Calculated properties

r2SCAN+rVV10 gives interstitial H near the interface of amorphous Al2O3 on SnO(001) (5.3 Å into the SnO from interface 2, bonded to 1 O at charge +1, bonded to 2 Sn at charge -1) (remark: one site in one model; one charge is only metastable; the same calculation in HSE06 missed its lab check) an E(+1/0) − E_V, with E_V of SnO of 0.42 eV, an E(+1/-1) − E_V, with E_V of SnO of 0.27 eV and an E(0/-1) − E_V, with E_V of SnO of 0.12 eV.